Calculated properties

TPSS gives orthorhombic MgIrCuZn (space group Pmmm) (remark: doubtful: it includes the strain energy of another functional's geometry) a ΔHf of -0.21 eV/atom.
PET-MAD-S 1.6 (machine-learned potential) gives orthorhombic Mg6Zn4CdSi (space group Cmmm) an atomic volume of 17.9 A^3/atom.
BLYP+D3(BJ) gives CsB3S5 (space group P1) an electron effective mass m* of 1.22 m_0.
GFN1-xTB (tight binding) gives ZrGeSi4N8 (space group I-4) (remark: doubtful: the cell is unstable against strain in DFT) a stiffness matrix element C44 of 76.07 GPa, a Voigt-Reuss-Hill Poisson ratio ν_VRH of 0.368, a longitudinal sound velocity vl (polycrystalline) of 7.753 km s⁻¹, a transverse acoustic velocity vT in polycrystalline form of 3.543 km s⁻¹ and a ΘD (elastic) of 531.1 K.